1. the reaction CH2CHCHCH2* + O* → CH2CHCHCH* + OH* on Ru(10-15): rev-vdW-DF2 (remark: this method missed its lab check) activation barrier with respect to the separately adsorbed reactants 1.85 eV
2. one Au atom on a defect-free, freestanding hexagonal SiO2 bilayer, TS for passing through the sheet: r²SCAN+rVV10 out-of-plane distance from the center plane of the sheet 2.36 Å, Au Bader charge -0.02 e, local magnetic moment on the Au atom from Hirshfeld partitioning 0.61 Bohr magnetons, total magnetisation 1 Bohr magnetons, d_min(Au–O) 2.74 Å, d_min(Au–Si) 3.15 Å
3. gas-phase abstraction Rh(Me-amd)(CO)2 + OH → Rh(CH3NC(CH3)NCH2)(CO)2 + H2O, Me-amd: N,N'-dimethylacetamidinate: ωB97X-D3(BJ) Hirshfeld atomic charge of rhodium in product 1 0.19 e, newly formed O–H bond distance in product 2 0.96 Å, MBO of the newly formed O–H bond in product 2 1.00, partial atomic charge of oxygen in the second product (Hirshfeld method) -0.33 e
4. Si(100)-(2×1), with one H on each dimer atom, etch step (*O)(*Si)(*SiH)SiF + HF(g) → (*O)(*SiH)SiF2 + *SiH (HF breaking the Si-Si back bond; O inserted in one of its back bonds), 1.18 nm² cell: r²SCAN+rVV10 (remark: this method missed its lab check on barriers) barrier height measured from the adsorbed state 1.59 eV, E_TS relative to the separated reactants 1.18 eV, reverse barrier 2.73 eV
5. fcc Rh(111) / δ-Ni2Si(010) junction, bottom-up sequence, lattice matching 11:2 (surface cells), largest strain 1.7%, in-plane rotation of close-packed rows 1° per successive crystal: r2SCAN (remark: an idealized interface) interlayer separation at the Rh/Ni2Si interface, Rh underneath 2.09 Å, shortest Rh-Si distance between the lower Rh and the upper Ni2Si 2.34 Å, shortest Rh-Ni distance between the lower Rh and the upper Ni2Si 2.42 Å
6. gas-phase dissociative ionization e⁻ + TaF5(thf) → TaF4(thf)⁺ + F + 2 e⁻, thf: tetrahydrofuran: r²SCAN-D4//ωB97X-D3(BJ) (remark: not checked against measurements) minimum energy thermochemically required for the reaction at 0 K 12.31 eV
7. amorphous In-Ga-Zn oxide (In:Ga:Zn = 2:1:2), O atom (bonded to 2 In and 2 Zn; 3.28 Å from the defect) at interstitial H (charge -1; as H on metal; nearest metals Ga at 1.7 Å, In at 1.9 Å, In at 3.0 Å, Ga at 3.0 Å and In at 3.2 Å): HSE06 on r²SCAN geometries (remark: such values missed their lab check; a learned potential made the glass; usually not the lowest form at this charge) ¹⁷O quadrupolar coupling constant C_Q -1.97 MHz
8. InGaZnO4 in the amorphous phase, O atom (neighbours Ga at 1.83 Å (which has 4 O), Zn at 1.87 Å (4 O), In at 2.18 Å (6 O)), sample 2, generated by quenching, no defect introduced, smeared by 1 eV, energy axis anchored to the peak position measured for ZnO: r²SCAN with half a core hole (remark: such values missed their lab check; a learned potential made the glass) oxygen K-edge XAS onset (0.25 Mb cross-section threshold) 532.07 eV, center of mass of the O K-edge XAS spectrum between 528 and 548 eV 539.21 eV, E_peak (O K-edge XAS, peak 1 of 3) 534.7 eV, O K-edge XAS peak position (peak 2 of 3) 537.8 eV, energy position of peak 3 of 3 in the O K-edge absorption spectrum 546.7 eV
9. C2H6 adsorbed on the Si-terminated C54 TiSi2(111) surface: r²SCAN+rVV10//rev-vdW-DF2 (remark: the same calculation in rev-vdW-DF2 missed its lab check) binding energy to the surface (negative if bound) -0.22 eV, E_f (vs. CH4(g), H2(g)) 0.58 eV
10. reaction Ru(tmm)(CO)3(g) + 2 SiH3Cl(g) → RuSi(s) + SiCl2(g) + 2 C2H4(g) + 3 CO(g) + 2 H2(g), tmm: trimethylenemethane: CCSD(T) with measured sublimation enthalpies and rev-vdW-DF2's formation energy of the solid enthalpy of reaction at 298 K 1.67 eV
11. Si–Cl bond cleavage in SiCl2(OH)-Cl by F⁻ in aqueous solution, with 3 extra explicit water molecules and 1 M etchant, via an associative route: ωB97M-V/C-PCM//B3LYP-D4 (remark: this method missed its lab check; the change with temperature is unreliable) log10 of the reaction rate per bond in 1/s from the Eyring equation at 80 °C with 1 M etchant 6.9
12. Rh(CH2CHCH2)* → Rh* + CH2CHCH2* on the Rh(111) surface: rev-vdW-DF2 (remark: this method puts whole depositions too far uphill) ΔE of reaction with adsorbates at infinite separation 0.16 eV
13. amorphous Ga-Zn-O with Ga:Zn = 2:1, Ga atom (bonded to 4 O at 1.84 to 1.87 Å), undefected host, quenched structure no. 1: LAK on r²SCAN geometries (remark: such values missed their lab check; a learned potential made the glass) C_Q(⁷¹Ga) 19.5 MHz
14. gas-phase reaction SiF2I2 → SiF2 + I2: CCSD(T)//PBE0-D3(BJ) (remark: not checked against measurements) enthalpy of reaction at 298 K 278.7 kJ mol⁻¹
15. the gas-phase dissociative ionization e⁻ + TaMe → Ta + CH3⁺ + 2 e⁻: PBE0-D3(BJ)//ωB97X-D3(BJ) (remark: not checked against measurements; an atom's spin-orbit lowering may be too small) minimum energy thermochemically required for the reaction at 0 K 12.53 eV
16. amorphous SiO2 surface with an OH density of 4.1 nm⁻², MoO2Cl2 adsorbed on a full inhibitor layer of 1,2,4-triazole (bound by triazole + OH* → C2H2N3* + H2O; 3.4 per nm²), 1.45 nm² of surface per supercell: r²SCAN+rVV10 (remark: one patch of a glass that a learned potential made; the slab has a lower form) minimum Mo(molecule)–N(inhibitor) distance 2.28 Å, height of the precursor's Mo relative to the undisturbed layer's topmost non-H atom 0.0 Å, Q_Bader(adsorbate) -0.14 e
17. amorphous In-Ga oxide (In:Ga = 1:1), Ga atom (neighbours O at 1.78, 1.79 and 1.90 Å; nearest metal In at 2.93 Å; 1.79 Å from the defect) at an O vacancy (charge +1; the missing O was bonded to 1 In and 2 Ga; nearest metals In at 1.5 Å, Ga at 1.8 Å, Ga at 3.5 Å, Ga at 3.5 Å and In at 3.5 Å): LAK on r²SCAN geometries (remark: a learned potential made the glass; this form is never the stable one in HSE06) s-projected atomic spin population (PAW sphere) 0.028 electrons, p-electron spin moment of the atom within its PAW sphere 0.060 electrons, local d spin magnetization in the PAW sphere 0.016 electrons
18. amorphous InGaZnO_x (In/Ga/Zn molar ratio 1/1/2), Ga atom (neighbours O at 1.80, 1.83 and 1.87 Å; nearest metal Zn at 2.75 Å; 1.88 Å from the defect) with the most spin in its sphere at an O vacancy (charge +1; the missing O was bonded to 1 In, 1 Ga and 2 Zn; nearest metals Zn at 1.8 Å, Ga at 1.9 Å, In at 2.2 Å, Zn at 2.4 Å and In at 3.4 Å): HSE06 on r²SCAN geometries (remark: not checked against measurements; a learned potential made the glass; it may ionize in a larger cell; this method's Ga and In couplings were 30 to 70% too small in two measured radicals; the isotropic part lacks core polarization; this form is never the stable one in HSE06) isotropic hyperfine coupling a_iso of gallium-69 949 MHz, principal hyperfine parameter A_ii(⁶⁹Ga), smallest by absolute value 893 MHz, ⁶⁹Ga hyperfine principal value (intermediate in magnitude) 896 MHz, largest-magnitude principal value of the ⁶⁹Ga hyperfine tensor 1058 MHz
19. wurtzite AlN with Zn on 18.8% of the cation sites and compensating vacancies on 6.25% of the N sites, stress-free, one quasi-random Al39Zn9N45 cell: PBEsol static dielectric constant perpendicular to c at fixed strain 8.51, static dielectric constant parallel to c at constant strain, ε_∥^S 10.41
20. dissociative electron ionisation of an isolated WSF3 molecule into WSF2⁺, atomic fluorine and 2 outgoing electrons: CCSD(T)//ωB97X-D3(BJ) (remark: not checked against measurements; some of this molecule's thresholds have a large triples correction) minimum energy thermochemically required for the reaction at 0 K 13.55 eV
21. [Ti(SO4)(H2O)5]2+ cation in aqueous media, pentagonal bipyramidal, singlet, ligand bound by 2 sulfuryl O; ligand, in any protonation state: sulfate: B3LYP-D4/C-PCM with no outer waters shortest bond length from Ti to the ligand's sulfuryl O 1.967 Å, longest bond length from Ti to the ligand's sulfuryl O 1.983 Å, length of the shortest Ti–OH₂ bond 2.014 Å, longest Ti–OH2 bond length 2.131 Å
22. β-Si3N4(0001) with 6.0 NH2 and 6.0 NH per nm², etch step (*N)2(*NH)Si(OCH3) + HF(g) → (*N)2SiF(OCH3)···*NH2 (HF adding across the Si-N back bond (to *NH)), 1.50 nm² cell: HSE06-D3(BJ)//r²SCAN+rVV10 with a ωB97M-V cluster correction (remark: not checked against measurements) initial-state adsorption energy E_ad (negative for binding) -0.71 eV, reaction energy from separated reactants to product 0.44 eV
23. CuAu-ordered GaAlAs2 in P-4m2, Mo on Al's site, an ordered alloy: DD-RSH-CAM most positive stable charge state 1 e, lowest stable net charge -1 e
24. polar Pca2₁ ZrO2 with cation-site fractions of 6.25% La and 6.25% Ta, (001) thin film under 0% epitaxial strain, equal biaxial, one Zr28La2Ta2O64 SQS supercell, single-domain, Cartesian 1 along the longest lattice vector of the polar cell, 3 along +P with fluorite as the zero of polarization: r²SCAN+rVV10 clamped-ion piezoelectric coefficient e33 0.65 C m⁻², e33^int -2.54 C m⁻², clamped-ion elastic constant C33 418 GPa
25. Co_3 cluster supported on a WS2 monolayer, unreacted adsorbed state: rev-vdW-DF2 (remark: the same calculation in r2SCAN+rVV10 missed its lab check; rests on an intact structure that is metastable against reacting with the surface) energy of the heaped or upright form less the flat-lying form 0.32 eV
26. isolated potassium adatom on an unsupported 2H-MoTe2 monolayer: r²SCAN+rVV10 with spin–orbit coupling (remark: a carrier spreads over the cell; such values missed their lab check) E(−1/0) - E_VBM 1.33 eV, E_CBM - E(−1/0) -0.29 eV, (0/-1) charge transition level relative to the vacuum level -3.62 eV
27. the bcc Mo(110) / 9 atomic planes of O-terminated monoclinic MoO2(010) / bcc Mo(110) junction, listed from the bottom up, matched at 12:3:12 surface cells, strained by up to 2.8%, each crystal's close-packed rows turned from the last one's by 12° then 12°: LDA + Landauer transport (remark: the same calculation in r2SCAN missed its lab check on sharp joins of pure metals; an idealized interface; a layer is distorted or partly rebuilt; its magnetic state is unsure; a lower structure may exist) spin-up resistance-area product 7.14 fΩ m², specific resistance, ↓ spin channel only 7.14 fΩ m²
28. amorphous InGaZnO_x (In/Ga/Zn molar ratio 2/3/1), O atom (of a hydroxyl; neighbours In at 2.15 Å (which has 6 O), In at 2.24 Å (6 O), In at 2.39 Å (5 O); H at 0.981 Å; 0.98 Å from the defect) at interstitial H (charge +1; as a hydroxyl; nearest metals Ga at 2.6 Å, In at 2.6 Å, Ga at 2.7 Å, In at 2.8 Å and In at 3.0 Å): LAK on r²SCAN geometries (remark: such values missed their lab check; a learned potential made the glass) ¹⁷O quadrupolar coupling constant C_Q -5.64 MHz, EFG asymmetry parameter η 0.04
29. gas-phase dissociative electron attachment e⁻ + GeH2Ph → GeHPh⁻ + H: PBE0-D3(BJ)//ωB97X-D3(BJ) (remark: not checked against measurements) minimum energy thermochemically required for the reaction at 0 K 1.11 eV
30. gas-phase dissociative electron capture by Ga(O2CH)3 to give O2CH and the rearranged Ga(O2CH)2⁻ anion: PBE0-D3(BJ)//ωB97X-D3(BJ) (remark: not checked against measurements) minimum energy thermochemically required for the reaction at 0 K 1.78 eV
31. monoclinic hafnia in P21/c, vacant Hf site (Va_Hf), overall spin moment 1 μB when the defect charge is -1, 0 μB when it is -2, metastable arrangement when it is -2: HISS (remark: one charge is never the lowest (negative U); one vibration describes it poorly; the host also self-traps holes; such barriers missed their lab check, and real ones can be far lower) Marcus barrier for hole capture in charge state -2 0.12 eV
32. reaction TiNBr2* + H* → TiNBr* + HBr* on the N/Ti-terminated TiN(100) surface: optB88-vdW//rev-vdW-DF2 (remark: the same calculation in rev-vdW-DF2 missed its lab check; freeing the products takes more than this barrier; only an estimate, as no saddle converged; a reactant or product has no intact minimum) activation barrier with respect to the separately adsorbed reactants 2.25 eV